1. GeSn6C [P3m1, No. 156], +2.4% (0001) biaxial strain: GGA-PBEsol (remark: without LO-TO splitting) ω_max(Γ) 507 cm^-1
2. YHfAg4 [Cmmm, No. 65]: PET-OMat-S (machine-learned potential) (remark: without LO-TO splitting) ω_max(Γ) 172 cm^-1
3. Ca4PbTeSe4 [I4/m, No. 87]: r²SCAN volume per atom 28 Å3/atom
4. ScRhAu2 [I4/mmm, No. 139]: HSE DOS near EF (about ±0.2 eV) 0.246 states/eV per atom, average vF 5.655 10⁵ m/s
5. silver selenogallate (AgGaSe2) [P-4m2, No. 115]: r²SCAN volumetric mass density 5.610 g/cc, mean nearest-neighbour distance 2.488 Å, lattice constant a 3.954 Å, lattice parameter c 6.354 Å, minimum pair distance r_min around Ag sites 2.640 Å [measured: AgGaSe2 (chalcopyrite, I-42d): density = 5.84 g/cm³ (X-ray)]
6. Sc3RhZn2 [P4/mmm, No. 123], lattice parameters set to Y3RhZn2 values: GGA-PBEsol mean nearest-neighbour distance 2.982 Å, average distance from the Sc site to the atoms in its nearest-neighbour shell 3.157 Å
7. delafossite CuAlO2 [R-3m], -3% biaxial strain in the (11-20) plane: r²SCAN minimum optical phonon frequency ω_min at the Γ point (imaginary modes negative) 145.1 cm^-1, average lattice thermal conductivity at room temperature 73.25 W/m·K, lattice thermal conductivity perpendicular to the c axis at room temperature 68.52 W/m·K, c-axis lattice thermal conductivity at room temperature 82.71 W/m·K, Tr(κL)/3 at room temperature with zero isotopic mass variance 74.69 W/m·K [measured: unstrained CuAlO2 (delafossite, R-3m): thermal conductivity = 3.5 W/(m K) (298 K), thermal conductivity = 3.5 W/(m K) (298 K, bulk material)]
8. WRuAl2 [Ama2, No. 40], lattice parameters set to WRuIr2 values: GGA-PBEsol intrinsic resistivity at 300 K 157 micro-ohm cm
9. Sc2Se3 [Pnma], +3% biaxial strain in the (001) plane: HSE distance from Se to its farthest first-shell neighbor 3.087 Å, εzz (z normal to the (001) plane) -2.683 %
10. BaCaAg2As2 [P-3m1, No. 164], +1% (11-20) biaxial strain: PET-MAD-S 1.6 (machine-learned potential) strain energy per atom 1.456 meV/atom, average of the two in-plane principal stresses (tension taken as positive) 0.942 GPa
11. Ba2YTaO6 [C2/m]: MACE-MPA-0 (machine-learned potential) volume per atom 16 Å3/atom
12. NiAu2Zn [P4/mmm, No. 123]: HSE C13 129.9 GPa, C33 182.2 GPa, C44 75.84 GPa, Poisson's ratio νH in the Hill approximation 0.350, polycrystalline P-wave velocity 3.867 km s⁻¹, aggregate shear-wave velocity VS 1.856 km s⁻¹